Crystal & Space group & Theory & Result \\
\hline
Li₆Nb₂O₇ & P1̄ & the study of doping limits (r2SCAN, against HSE06's band edges) & CBM energy minus n-type Fermi-level pinning energy 0.57 eV; p-type doping limit above the VBM 0.73 eV \\
RbAc₆P₅Te₂ & P6₃/mmc & the study of doping limits (r2SCAN, against HSE06's band edges) & CBM energy minus n-type Fermi-level pinning energy -1.44 eV; p-type doping limit above the VBM 0.77 eV \\
ZnIn₁₀Al₈SiP₂₀ & P1 & the study of doping limits (r2SCAN+rVV10, against HSE06's band edges) & CBM energy minus n-type Fermi-level pinning energy 0.81 eV; p-type doping limit above the VBM 0.83 eV; lower of the n-type and p-type doping limits 0.81 eV \\
Er₂TeSe₂ & Immm & the study of doping limits (r2SCAN+rVV10, against HSE06's band edges) & CBM energy minus n-type Fermi-level pinning energy -0.57 eV; p-type doping limit above the VBM 0.40 eV; lower of the n-type and p-type doping limits -0.57 eV \\